When the reaction Si-H* + Si2Cl6 → Si-Si(SiCl3)Cl2* + HCl (ligand exchange on a hydrogen-ended surface; SiCl3 = trichlorosilyl) on Si(111) slab whose topmost Si atoms each carry one H (calculated in a cell of 1.15 square nanometers) is calculated with HSE06-D3(BJ)//r2SCAN+rVV10 (remark: its k-points omit Γ, so the gap may be too wide), the energy of the slab's lowest unoccupied state relative to the vacuum level after reaction and removal of any gas-phase product is -3.89 eV.

We ran HSE06-D3(BJ)//r2SCAN+rVV10 on the etch step *Ga + *OH + HF(g) + H2O(g) → *Ga-F + H2O(g) + H2O(g) (HF turning OH into H2O, with H2O as the proton's relay) on GaN(10-10), with one OH on each top Ga and one H on each top N (0.99 nm² cell) and found that its slab LUMO energy vs. vacuum after reaction, with any gas-phase product removed is -3.57 eV.

When the reaction O-H* + BMe3 → O-BMe2* + CH4 (first ligand exchange) on α-cristobalite SiO2(101) surface with 4.9 single silanol groups/nm² (calculated in a cell of 1.63 square nanometers) is calculated with HSE06-D3(BJ)//r2SCAN+rVV10, the energy of the slab's lowest unoccupied state relative to the vacuum level after reaction and removal of any gas-phase product is -1.29 eV.

When the etch step (*N)2(*NH)Si(OH) + HCl(g) → (*N)2(*NH)SiCl + H2O(g) (HCl replacing OH) on OH/NH-terminated β-Si3N4(0001) (6.0 OH/nm², 6.0 NH/nm²) (computational cell spanning 1.50 nm² in the surface plane) is calculated with HSE06-D3(BJ)//r2SCAN+rVV10 (remark: one edge is a state of the slab's back; the surface is metastable, as it has a lower form), the slab LUMO energy vs. vacuum after reaction, with any gas-phase product removed is -2.20 eV.

When the etch step (*Ge)2(*GeCl)GeCl + HF(g) → (*Ge)2(*GeCl)GeF + HCl(g) (HF replacing Cl) on dimerized Ge(100)-(2×1) with one terminal Ge-Cl bond per dimer atom (computational cell spanning 1.28 nm² in the surface plane) is calculated with r2SCAN+rVV10 (remark: its k-points omit Γ, so the gap may be too wide), the slab LUMO energy vs. vacuum after reaction, with any gas-phase product removed is -5.17 eV.

When the reaction SiH3CH3(g) + H* → SiH2CH3* + H2(g) (exchange with a surface group; the two bonds swap partners) at a surface Ge atom next to Ge on 2×1-reconstructed silicon (001) surface passivated with hydrogen (calculated in a cell of 2.36 square nanometers) is calculated with HSE06-D3(BJ)//r2SCAN+rVV10 (remark: its k-points omit Γ, so the gap may be too wide), the energy of the slab's lowest unoccupied state relative to the vacuum level after reaction and removal of any gas-phase product is -3.08 eV.

We ran HSE06-D3(BJ)//r2SCAN+rVV10 on the reaction SiH3* + H* → SiH2* + H2(g) (elimination from an adsorbed fragment; the group's H leaves with the other site's H) at two neighbouring top atoms (C-SiH3 and C-H) on otherwise H-terminated 4H-SiC(000-1) (calculated in a cell of 0.98 square nanometers) (remark: its k-points omit Γ, so the gap may be too wide) and found that its energy of the slab's lowest unoccupied state relative to the vacuum level after reaction and removal of any gas-phase product is -1.13 eV.

When the reaction O-H* + ZrCl4 → O-ZrCl3* + HCl (first ligand exchange) on hydroxylated monoclinic HfO2(001), with 7.6 bridging OH per nm² (calculated in a cell of 1.06 square nanometers) is calculated with HSE06-D3(BJ)//r2SCAN+rVV10, the energy of the slab's lowest unoccupied state relative to the vacuum level after reaction and removal of any gas-phase product is -2.97 eV.